{"formula": "Sc4FeAl3(110)", "sg": "#123", "case": "4.5 Å film", "xc": "DFT-PBEsol", "electronic density of states near the Fermi level (within about 0.2 eV) [states/eV per atom]": 0.767}
{"formula": "V8Cr", "sg": "I4/mmm", "case": "(100) surface, 8.8 Å film", "xc": "DFT-r2SCAN", "electronic density of states near the Fermi level (within about 0.2 eV) [states/eV per atom]": 1.085}
{"formula": "MgNiIn(100)", "sg": "#62", "case": "8.5 Å film", "xc": "HSE12s+SOC", "electronic density of states near the Fermi level (within about 0.2 eV) [states/eV per atom]": 0.527}
{"formula": "Ag3Cu2(101)", "sg": "#129", "case": "11.2 Å film", "xc": "DFT-HSE06", "electronic density of states near the Fermi level (within about 0.2 eV) [states/eV per atom]": 0.248}
{"formula": "ScMn2Ga4(101)", "sg": "#139", "case": "7.9 Å film", "xc": "DFT-r2SCAN", "electronic density of states near the Fermi level (within about 0.2 eV) [states/eV per atom]": 0.564, "near-E_F spin polarization [%]": -24.94, "largest atomic spin magnetic moment [μB]": 3.984}
{"formula": "Pt2CuAl(100)", "sg": "#139", "case": "9.9 Å film", "xc": "DFT (LDA)", "electronic density of states near the Fermi level (within about 0.2 eV) [states/eV per atom]": 0.369}
{"formula": "Ti4NiGe3", "sg": "I4/mcm", "case": "(101) surface, 11.0 Å film", "xc": "DFT-PBEsol", "electronic density of states near the Fermi level (within about 0.2 eV) [states/eV per atom]": 1.055, "largest atomic spin magnetic moment [μB]": 0.000}
{"formula": "Ca3PdIn3Sn2", "sg": "P-62m", "case": "(10-10) surface, 13.1 Å film", "xc": "HSE03", "remark": "doubtful", "electronic density of states near the Fermi level (within about 0.2 eV) [states/eV per atom]": 0.440}
{"formula": "LuPb2(101)", "sg": "#139", "case": "7.3 Å film", "xc": "r²SCAN+rVV10+SOC", "electronic density of states near the Fermi level (within about 0.2 eV) [states/eV per atom]": 0.722}
{"formula": "SrRhGa3(100)", "sg": "#107", "case": "10.8 Å film", "xc": "HSEsol", "electronic density of states near the Fermi level (within about 0.2 eV) [states/eV per atom]": 0.411}
{"formula": "BaPd2InAl", "sg": "#129", "xc": "DFT-r2SCAN", "remark": "doubtful", "electronic density of states near the Fermi level (within about 0.2 eV) [states/eV per atom]": 0.578}
{"formula": "manganese aluminum (MnAl)", "sg": "#123", "case": "(101) face, 6.4 Å film", "xc": "DFT-PBEsol", "electronic density of states near the Fermi level (within about 0.2 eV) [states/eV per atom]": 0.767, "near-E_F spin polarization [%]": -33.31, "largest atomic spin magnetic moment [μB]": 2.776}
{"formula": "HfPtSe3Te", "sg": "#12", "case": "isolated sheet, 1 layer", "xc": "rev-vdW-DF2", "electronic density of states near the Fermi level (within about 0.2 eV) [states/eV per atom]": 0.302}
{"formula": "Y2PtTe", "sg": "#166", "xc": "DFT-PBEsol", "electronic density of states near the Fermi level (within about 0.2 eV) [states/eV per atom]": 0.574, "mean magnitude of the group velocity on the Fermi surface [10⁵ m/s]": 3.568, "modulus of rigidity (Hill average) [GPa]": 30.98, "modulus of elasticity (Hill average) [GPa]": 81.41, "elastic modulus C11 [GPa]": 112.2, "elastic modulus C12 [GPa]": 42.22}
{"formula": "PtNi2Ga(100)", "sg": "#119", "case": "5.6 Å film", "xc": "optB88-vdW", "electronic density of states near the Fermi level (within about 0.2 eV) [states/eV per atom]": 1.306}
{"formula": "TiAu3Zn2(110)", "sg": "#123", "case": "4.3 Å film", "xc": "r²SCAN+D3(BJ)-ATM", "electronic density of states near the Fermi level (within about 0.2 eV) [states/eV per atom]": 0.502, "near-E_F spin polarization [%]": 8.37, "largest atomic spin magnetic moment [μB]": 1.226}
{"formula": "PtAu4(101)", "sg": "#87", "case": "3.4 Å film", "xc": "DFT-PBEsol", "remark": "doubtful", "electronic density of states near the Fermi level (within about 0.2 eV) [states/eV per atom]": 0.453}
{"formula": "Au3GaSn(100)", "sg": "#11", "case": "10.9 Å film", "xc": "DFT-HSE06", "electronic density of states near the Fermi level (within about 0.2 eV) [states/eV per atom]": 0.273}
{"formula": "PdCd", "sg": "P4/mmm", "xc": "r²SCAN-L", "electronic density of states near the Fermi level (within about 0.2 eV) [states/eV per atom]": 0.263, "mean magnitude of the group velocity on the Fermi surface [10⁵ m/s]": 10.61}
{"formula": "ScIrGa(001)", "sg": "#62", "case": "11.2 Å film", "xc": "DFT-PBEsol", "electronic density of states near the Fermi level (within about 0.2 eV) [states/eV per atom]": 0.613}
{"formula": "terbium dodecaboride (TbB12)", "sg": "#225", "case": "(001) face, 7.4 Å film", "xc": "HISS", "electronic density of states near the Fermi level (within about 0.2 eV) [states/eV per atom]": 0.169, "largest atomic spin magnetic moment [μB]": 6.038}
{"formula": "Ta5W4Pd", "sg": "#123", "xc": "DFT-r2SCAN", "electronic density of states near the Fermi level (within about 0.2 eV) [states/eV per atom]": 0.729}
{"formula": "YNb2Ru3(110)", "sg": "#123", "case": "4.4 Å film", "xc": "DFT-PBEsol", "electronic density of states near the Fermi level (within about 0.2 eV) [states/eV per atom]": 0.751}
{"formula": "Ta4ZnGaC2(11-20)", "sg": "#187", "case": "6.2 Å film", "xc": "HISS+SOC", "electronic density of states near the Fermi level (within about 0.2 eV) [states/eV per atom]": 0.443}
{"formula": "Ti6NO2(11-20)", "sg": "#162", "case": "10.2 Å film", "xc": "DFT-r2SCAN", "electronic density of states near the Fermi level (within about 0.2 eV) [states/eV per atom]": 0.982}
{"formula": "ditantalum silicide (Ta2Si)", "sg": "#62", "case": "(100) face, 13.4 Å film", "xc": "DFT-HSE06", "electronic density of states near the Fermi level (within about 0.2 eV) [states/eV per atom]": 0.401}
{"formula": "Ta2NbW3", "sg": "Cmmm", "case": "(010) surface, 20.4 Å film", "xc": "DFT-HSE06", "electronic density of states near the Fermi level (within about 0.2 eV) [states/eV per atom]": 0.688}
{"formula": "Ba3Au", "sg": "R-3m", "case": "(11-20) surface, 11.5 Å film", "xc": "r²SCAN+D4+SOC", "electronic density of states near the Fermi level (within about 0.2 eV) [states/eV per atom]": 1.238}
{"formula": "Ti2InN", "sg": "R-3m", "xc": "DFT-PBEsol", "electronic density of states near the Fermi level (within about 0.2 eV) [states/eV per atom]": 0.671, "mean magnitude of the group velocity on the Fermi surface [10⁵ m/s]": 2.440}
{"formula": "TiAu2Zn2(001)", "sg": "#63", "case": "4.3 Å film", "xc": "BEEF-vdW", "electronic density of states near the Fermi level (within about 0.2 eV) [states/eV per atom]": 0.877}
{"formula": "CuSn2", "case": "(001) surface slab, about 12 Å thick", "xc": "DFT-PBEsol", "electronic density of states near the Fermi level (within about 0.2 eV) [states/eV per atom]": 0.477}
{"formula": "Fr2WOCl5", "sg": "I4mm", "case": "(100) surface, 14.3 Å film", "xc": "r²SCAN+rVV10", "electronic density of states near the Fermi level (within about 0.2 eV) [states/eV per atom]": 0.510}